Calculated properties

Task: estimate the one-shot HSE06 on r2SCAN+rVV10 orbitals and geometries result for an unsupported (100) nanosheet comprising 4 cationic layers of orthorhombic Pbcn-Hf₀.₅Zr₀.₅O₂ (indexed on a 4.9 × 5.7 × 5.2 Å cell, Hf and Zr in alternate planes, bare) (remark: not checked against measurements).
Answer: E_surf (mean of both faces) 1.88 J m-2, ΔE vs. bulk monoclinic (P21/c) 954.4 meV per cation and E(parent bulk) − E(monoclinic P21/c bulk) 82.2 meV per cation

Task: estimate the r2SCAN on r2SCAN+rVV10 geometries result for a free-standing (110) film of 4 cation layers cut from tetragonal (P42/nmc) HfO2 (indexed on a 3.6 × 3.6 × 5.2 Å cell, with 2 H2O taken up on each face per 26 Å² cell) (remark: the same calculation in r2SCAN+rVV10 missed its lab check).
Answer: E_surf (mean of both faces, relative to the crystal and free H2O at 0 K) -0.28 J m-2

Q: What does HSE06 on r2SCAN+rVV10 geometries give for a free-standing (110) slab of tetragonal (P42/nmc) ZrO₂ with 6 cation layers (indexed on a 3.6 × 3.6 × 5.2 Å cell, 1×2 cell, bare, held to its symmetry) (remark: not checked against measurements; keeps its phase only while its symmetry is held)?
A: The E_surf (mean of both faces) is 1.66 J m-2, the ΔE vs. bulk monoclinic (P21/c) is 551.1 meV per cation and the absolute value of the vacuum-level discontinuity across the film is 0.00 eV.

Task: estimate the r2SCAN+rVV10//rev-vdW-DF2 result for the (103) surface of ZrAl3 (I4/mmm) (outer planes as cut: Al/Zr/Al/Zr at depths of 0.0/0.4/0.8/1.3 Å, axes: 4.0 × 4.0 × 17.3 Å) (remark: not checked against measurements).
Answer: E_surf (at mid-range chemical potentials) 2.40 J m-2

Task: estimate the rev-vdW-DF2 result for the (100) surface of TiSi (Pnma) (outer planes as cut: Ti/Ti/Si/Si at depths of 0.0/1.0/1.8/2.4 Å, axes: 6.5 × 3.6 × 5.0 Å) (remark: not checked against measurements).
Answer: E_surf (at mid-range chemical potentials) 3.57 J m-2, E_surf (Si-poor limit) 3.38 J m-2 and E_surf (Si-rich limit) 3.77 J m-2

Task: estimate the PBEsol on r2SCAN+rVV10 geometries result for the 4-cation-layer unsupported (001) slab of anatase TiO₂ (space group I41/amd) (bare) (remark: not checked against measurements).
Answer: E_surf (mean of both faces) 1.10 J m-2 and absolute value of the vacuum-level discontinuity across the film 0.00 eV

Q: What does r2SCAN+rVV10//rev-vdW-DF2 give for the (102) facet of Rh₂Si (Pnma) (outer planes as cut: Rh/Rh/Rh/Si at depths of 0.0/0.4/0.9/1.1 Å, axes: 5.5 × 3.9 × 7.4 Å) (remark: not checked against measurements)?
A: The E_surf (at mid-range chemical potentials) is 2.49 J m-2.

Q: What does DFT (PBEsol) give for the (101̄2) facet of Ru (P6₃/mmc) (unreconstructed, terrace ending in a close pair of planes, vicinal to (10-11), lowest-energy edge termination in PBEsol, whose least coordinated atom is Ru with 7 neighbours) (remark: not checked against measurements)?
A: The E_surf is 3.56 J m-2.

Task: estimate the RPBE//rev-vdW-DF2 result for the (110) surface of RuAl (Pm-3m) (remark: not checked against measurements).
Answer: E_surf 2.04 J m-2

Task: estimate the LDA on rescaled PBEsol geometries result for the (3 2 -3) surface of WSi2 (C11b structure, unreconstructed, vicinal to (110)) (remark: not checked against measurements).
Answer: E_surf 2.83 J m-2

Q: What does rev-vdW-DF2 give for the (113) surface of TiSi2 (Fddd) (outer planes as cut: Ti/Si/Si/Si at depths of 0.0/0.2/0.8/1.0 Å, axes: 4.8 × 8.3 × 8.5 Å) (remark: not checked against measurements)?
A: The E_surf is 2.48 J m-2.

Q: What does PBEsol on r2SCAN+rVV10 geometries give for a free-standing (110) film of 7 cation layers cut from zinc blende (F-43m) ZnO (indexed on a 4.5 × 4.5 × 4.5 Å cell, bare) (remark: not checked against measurements)?
A: The E_surf (mean of both faces) is 1.04 J m-2, the total energy with respect to the bulk wurtzite structure (space group P63mc) is 284.2 meV per cation, the energy of the crystal that it was cut from relative to the bulk wurtzite (P63mc) phase is 13.9 meV per cation and the absolute value of the vacuum-level discontinuity across the film is 0.00 eV.

Q: What does DFT (PBEsol) give for the (335) surface of CoSi2 (fluorite structure, unreconstructed, terrace ending in a whole Si-Co-Si layer, vicinal to (111), third lowest-energy edge termination in PBEsol at midway chemical potentials, whose least coordinated atom is Co with 4 neighbours, with 1 fewer Si atom per period than the crystal and its terraces would have) (remark: not checked against measurements)?
A: The E_surf (chemical potentials midway between the pure elements' limits) is 2.22 J m-2.

Task: estimate the LDA on r2SCAN+rVV10 geometries result for a free-standing α-Al₂O₃(112̄0) slab (corundum, R3̄c) with 3 cation layers (indexed on a 4.8 × 4.8 × 13.0 Å cell, bare) (remark: not checked against measurements; it may have no barrier to the lower form; only metastable).
Answer: E_surf (mean of both faces) 2.37 J m-2, energy relative to the bulk α (corundum, R-3c) phase 876.9 meV per cation and absolute value of the vacuum-level discontinuity across the film 0.00 eV

Task: estimate the r2SCAN+rVV10//rev-vdW-DF2 result for the (112) facet of CuAl₂ (I4/mcm) (outer planes as cut: Al2Cu2/Al/Al/Al2Cu2 at depths of 0.0/0.7/1.4/2.1 Å, axes: 6.0 × 6.0 × 4.9 Å) (remark: not checked against measurements; in this method the crystal is unstable against its neighbouring phases).
Answer: E_surf (at mid-range chemical potentials) 1.78 J m-2

Task: estimate the PBEsol on r2SCAN+rVV10 geometries result for a (001)-cut slab of alpha-PbO₂-type GeO₂ (Pbcn) with 6 cationic layers and vacuum on both sides (indexed on a 4.3 × 5.3 × 4.8 Å cell, bare) (remark: not checked against measurements).
Answer: E_surf (mean of both faces) 1.41 J m-2, energy relative to bulk rutile (P42/mnm) 434.0 meV per cation, energy of the bulk counterpart above bulk rutile (P42/mnm) 98.0 meV per cation and absolute value of the vacuum-level discontinuity across the film 0.00 eV

Task: estimate the RPBE//rev-vdW-DF2 result for the (100) facet of PtAl₂ (Fm3̄m) (outer planes as cut: Al2/Pt/Al2/Pt at depths of 0.0/1.5/3.0/4.4 Å) (remark: not checked against measurements).
Answer: E_surf (at mid-range chemical potentials) 1.44 J m-2

Task: estimate the one-shot HSE06 on r2SCAN+rVV10 orbitals and geometries result for an unsupported w-GaN(0001) film (P6_3mc, 4 cation layers) (2×2 cell, with 3 × (F⁻ added on the positive face and H⁺ added on the negative face) per 35 Å² cell) (remark: not checked against measurements).
Answer: E_surf (mean of both faces, relative to the crystal and free HF at 0 K) 0.17 J m-2 and energy with respect to bulk wurtzite (P63mc) and gas-phase HF at 0 K 45.9 meV per cation

Q: What does optB88-vdW//rev-vdW-DF2 give for the (102) facet of PtSi (Pnma) (outer planes as cut: Pt/Si/Pt/Si at depths of 0.0/0.6/0.7/1.0 Å, axes: 5.7 × 3.6 × 6.0 Å) (remark: not checked against measurements)?
A: The E_surf is 1.54 J m-2.

Task: estimate the RPBE//rev-vdW-DF2 result for the (103) facet of VAl₃ (I4/mmm) (outer planes as cut: Al/Al/V/Al at depths of 0.0/0.6/1.1/1.7 Å, axes: 3.8 × 3.8 × 8.3 Å) (remark: not checked against measurements).
Answer: E_surf (at mid-range chemical potentials) 1.80 J m-2

Task: estimate the LDA on rescaled PBEsol geometries result for the (132) facet of NiSi₂ (fluorite structure, unreconstructed, terrace ending in a whole Si-Ni-Si layer, vicinal to (111), third lowest-energy edge termination in PBEsol at midway chemical potentials, whose least coordinated atom is Ni with 4 neighbours, with 1 fewer Si atom per period than the crystal and its terraces would have) (remark: not checked against measurements).
Answer: E_surf (chemical potentials midway between the pure elements' limits) 1.63 J m-2

In the lab, Mo (Im-3m) shows a mean surface energy of 1.96 J/m² (solid-vapor, at the melting point).
Task: estimate the RPBE//rev-vdW-DF2 result for the (321) facet of Mo (Im3̄m) (remark: not checked against measurements).
Answer: E_surf 2.83 J m-2